Formula & Functional & Remark & Electron injection barrier [eV] & Hole injection barrier [eV] \\
\hline
Ni(111)/MoSe$_2$ monolayer junction & r2SCAN+rVV10 with HSE06 band edges & this method failed a lab check: a barrier's change between two contacts, against spectra & 0.796 & 1.009 \\
Na on In$_2$AsP(001) & r2SCAN with HSE06 band edges & this method failed a lab check: a barrier's change between two contacts on one III–V crystal; this method failed a lab check: a barrier's change between two nitrides or other such compounds on Si or Ge & -0.29 & 1.04 \\